First-principles data

- β-Au7Ga2: r2SCAN mean atoms-in-molecules (AIM) basin volume for Au 18.5 Å^3, mean atoms-in-molecules (AIM) basin volume for Ga 12.4 Å^3
- orthorhombic HfTaB4 (Immm, #71): r2SCAN mean atoms-in-molecules (AIM) basin volume for Hf 10.9 Å^3, mean atoms-in-molecules (AIM) basin volume for Ta 11.9 Å^3, mean atoms-in-molecules (AIM) basin volume for B 8.5 Å^3
- Mg3Si4O10(O2) (Cc): r²SCAN+rVV10 mean atoms-in-molecules (AIM) basin volume for Mg 4.5 Å^3, mean atoms-in-molecules (AIM) basin volume for Si 2.8 Å^3, mean atoms-in-molecules (AIM) basin volume for O 16.3 Å^3
- Mg3InBi (Cmcm): r²SCAN+rVV10 mean atoms-in-molecules (AIM) basin volume for Mg 9.2 Å^3, mean atoms-in-molecules (AIM) basin volume for In 42.8 Å^3, mean atoms-in-molecules (AIM) basin volume for Bi 49.8 Å^3
- rhombohedral NiCu6Au12 (R-3, #148): r2SCAN mean atoms-in-molecules (AIM) basin volume for Ni 11.5 Å^3, mean atoms-in-molecules (AIM) basin volume for Cu 11.4 Å^3, mean atoms-in-molecules (AIM) basin volume for Au 17.7 Å^3
- orthorhombic Ti2NbSb2 (Cmc21, #36): r2SCAN mean atoms-in-molecules (AIM) basin volume for Ti 12.2 Å^3, mean atoms-in-molecules (AIM) basin volume for Nb 19.4 Å^3, mean atoms-in-molecules (AIM) basin volume for Sb 28.9 Å^3
- Y3SeBr4Cl3 (P3m1): r²SCAN+rVV10 mean atoms-in-molecules (AIM) basin volume for Y 14.6 Å^3, mean atoms-in-molecules (AIM) basin volume for Se 38.8 Å^3, mean atoms-in-molecules (AIM) basin volume for Br 39.5 Å^3, mean atoms-in-molecules (AIM) basin volume for Cl 34.6 Å^3
- tetragonal Fe5Pt4Au (P4/mmm, #123): r2SCAN mean atoms-in-molecules (AIM) basin volume for Fe 10.3 Å^3, mean atoms-in-molecules (AIM) basin volume for Pt 17.8 Å^3, mean atoms-in-molecules (AIM) basin volume for Au 18.5 Å^3
- tetragonal Ti4Nb2In2C (I4/mmm, #139): r2SCAN mean atoms-in-molecules (AIM) basin volume for Ti 11.8 Å^3, mean atoms-in-molecules (AIM) basin volume for Nb 19.5 Å^3, mean atoms-in-molecules (AIM) basin volume for In 25.1 Å^3, mean atoms-in-molecules (AIM) basin volume for C 13.2 Å^3
- monoclinic WF5 (tungsten pentafluoride) (C2/c, #15): r²SCAN+U+rVV10 mean atoms-in-molecules (AIM) basin volume for W 9.6 Å^3, mean atoms-in-molecules (AIM) basin volume for F 14.5 Å^3
- monoclinic SrS3O9 (P21, #4): r2SCAN mean atoms-in-molecules (AIM) basin volume for Sr 17.8 Å^3, mean atoms-in-molecules (AIM) basin volume for S 7.3 Å^3, mean atoms-in-molecules (AIM) basin volume for O 16.6 Å^3
- orthorhombic SrY3Se4 (Cmmm, #65): r²SCAN+rVV10 mean atoms-in-molecules (AIM) basin volume for Sr 17.9 Å^3, mean atoms-in-molecules (AIM) basin volume for Y 16.5 Å^3, mean atoms-in-molecules (AIM) basin volume for Se 33.0 Å^3
- TaAsO4 (Pc): r2SCAN mean atoms-in-molecules (AIM) basin volume for Ta 9.5 Å^3, mean atoms-in-molecules (AIM) basin volume for As 13.3 Å^3, mean atoms-in-molecules (AIM) basin volume for O 13.7 Å^3
- rhombohedral Cs4BaV6O18 (R3c, #161): r2SCAN mean atoms-in-molecules (AIM) basin volume for Cs 35.2 Å^3, mean atoms-in-molecules (AIM) basin volume for Ba 24.7 Å^3, mean atoms-in-molecules (AIM) basin volume for V 7.8 Å^3, mean atoms-in-molecules (AIM) basin volume for O 18.6 Å^3
- orthorhombic Ag3PtF8 (C222, #21): r2SCAN mean atoms-in-molecules (AIM) basin volume for Ag 20.0 Å^3, mean atoms-in-molecules (AIM) basin volume for Pt 12.3 Å^3, mean atoms-in-molecules (AIM) basin volume for F 15.0 Å^3
- hexagonal La2Pd3Al (P63/mmc, #194): r2SCAN mean atoms-in-molecules (AIM) basin volume for La 21.3 Å^3, mean atoms-in-molecules (AIM) basin volume for Pd 22.1 Å^3, mean atoms-in-molecules (AIM) basin volume for Al 12.4 Å^3
- orthorhombic CsRbPdF4 (Pmmm, #47): r2SCAN mean atoms-in-molecules (AIM) basin volume for Cs 33.8 Å^3, mean atoms-in-molecules (AIM) basin volume for Rb 25.3 Å^3, mean atoms-in-molecules (AIM) basin volume for Pd 19.2 Å^3, mean atoms-in-molecules (AIM) basin volume for F 15.9 Å^3
- tetragonal Mn2CoNi2PtAl2 (P-4m2, #115): r2SCAN mean atoms-in-molecules (AIM) basin volume for Mn 10.6 Å^3, mean atoms-in-molecules (AIM) basin volume for Co 15.9 Å^3, mean atoms-in-molecules (AIM) basin volume for Ni 14.6 Å^3, mean atoms-in-molecules (AIM) basin volume for Pt 23.0 Å^3, mean atoms-in-molecules (AIM) basin volume for Al 6.0 Å^3
- hexagonal UPtGa (P-62m, #189): r2SCAN mean atoms-in-molecules (AIM) basin volume for U 20.4 Å^3, mean atoms-in-molecules (AIM) basin volume for Pt 23.7 Å^3, mean atoms-in-molecules (AIM) basin volume for Ga 15.7 Å^3
- cubic Ba2ZrSnO6 (Fm-3m, #225): r2SCAN mean atoms-in-molecules (AIM) basin volume for Ba 22.1 Å^3, mean atoms-in-molecules (AIM) basin volume for Zr 9.8 Å^3, mean atoms-in-molecules (AIM) basin volume for Sn 9.6 Å^3, mean atoms-in-molecules (AIM) basin volume for O 13.5 Å^3
- rhombohedral BaMoCl6 (R-3, #148): r²SCAN+U+rVV10 mean atoms-in-molecules (AIM) basin volume for Ba 28.5 Å^3, mean atoms-in-molecules (AIM) basin volume for Mo 12.3 Å^3, mean atoms-in-molecules (AIM) basin volume for Cl 30.6 Å^3
- rhombohedral lanthanum cobalt manganite: r²SCAN+U mean atoms-in-molecules (AIM) basin volume for La 17.3 Å^3, mean atoms-in-molecules (AIM) basin volume for Co 8.2 Å^3, mean atoms-in-molecules (AIM) basin volume for Mn 6.5 Å^3, mean atoms-in-molecules (AIM) basin volume for O 11.4 Å^3
- rhombohedral Y8PtP3Te4 (R-3m, #166): r²SCAN+rVV10 mean atoms-in-molecules (AIM) basin volume for Y 15.9 Å^3, mean atoms-in-molecules (AIM) basin volume for Pt 35.6 Å^3, mean atoms-in-molecules (AIM) basin volume for P 31.9 Å^3, mean atoms-in-molecules (AIM) basin volume for Te 39.6 Å^3
- monoclinic Cm2Br5 (P21/m, #11): r²SCAN+rVV10 mean atomic basin volume of curium from Bader analysis 21.5 Å^3, mean atoms-in-molecules (AIM) basin volume for Br 33.0 Å^3
- triclinic Mo2O2(PO4)(P2O7) (P-1, #2): r²SCAN+U mean atoms-in-molecules (AIM) basin volume for Mo 9.2 Å^3, mean atoms-in-molecules (AIM) basin volume for P 2.8 Å^3, mean atoms-in-molecules (AIM) basin volume for O 16.0 Å^3
- cubic HfPdAgZn (F-43m, #216): r2SCAN mean atoms-in-molecules (AIM) basin volume for Hf 13.5 Å^3, mean atoms-in-molecules (AIM) basin volume for Pd 20.3 Å^3, mean atoms-in-molecules (AIM) basin volume for Ag 18.9 Å^3, mean atoms-in-molecules (AIM) basin volume for Zn 13.8 Å^3
- SrPd2As2 (I4/mmm): r2SCAN mean atoms-in-molecules (AIM) basin volume for Sr 18.7 Å^3, mean atoms-in-molecules (AIM) basin volume for Pd 20.9 Å^3, mean atoms-in-molecules (AIM) basin volume for As 22.1 Å^3
- ilmenite-type NaMgCl3: r2SCAN mean atoms-in-molecules (AIM) basin volume for Na 9.3 Å^3, mean atoms-in-molecules (AIM) basin volume for Mg 5.6 Å^3, mean atoms-in-molecules (AIM) basin volume for Cl 32.8 Å^3
- tetragonal TaPd5Al4 (P4/mmm, #123): r2SCAN mean atoms-in-molecules (AIM) basin volume for Ta 15.5 Å^3, mean atoms-in-molecules (AIM) basin volume for Pd 20.9 Å^3, mean atoms-in-molecules (AIM) basin volume for Al 6.4 Å^3
- tetragonal Ca2MgIn9 (P4/mmm, #123): r2SCAN mean atoms-in-molecules (AIM) basin volume for Ca 14.6 Å^3, mean atoms-in-molecules (AIM) basin volume for Mg 8.0 Å^3, mean atoms-in-molecules (AIM) basin volume for In 29.5 Å^3
- orthorhombic Y3Pt3In2Sn (Amm2, #38): r2SCAN mean atoms-in-molecules (AIM) basin volume for Y 15.2 Å^3, mean atoms-in-molecules (AIM) basin volume for Pt 27.8 Å^3, mean atoms-in-molecules (AIM) basin volume for In 21.4 Å^3, mean atoms-in-molecules (AIM) basin volume for Sn 22.9 Å^3
- tetragonal La2AuGa3Al4 (P-4m2, #115): r2SCAN mean atoms-in-molecules (AIM) basin volume for La 23.1 Å^3, mean atoms-in-molecules (AIM) basin volume for Au 30.0 Å^3, mean atoms-in-molecules (AIM) basin volume for Ga 26.9 Å^3, mean atoms-in-molecules (AIM) basin volume for Al 11.9 Å^3